| crystal | symmetry | case | theory | remark | highest optical phonon frequency at Γ [1/cm] |
|---|---|---|---|---|---|
| spinel CdIn2O4 | Fd-3m, cubic | -1.2% biaxial strain in the (111) plane | DFT-HSE06 | without LO-TO splitting | 623 |
| Sr2MgSb2 | Cmc21, orthorhombic | -2.4% uniaxial strain along [001], other dimensions held | DFT-HSE06 | without LO-TO splitting | 257 |
| Zn2GaPN4 | I-4, tetragonal | +3% biaxial strain in the (001) plane, other dimensions held | DFT-HSE06 | without LO-TO splitting | 853 |
| LiKPdH2 | I4mm | - | DFT-PBEsol | without LO-TO splitting | 1825 |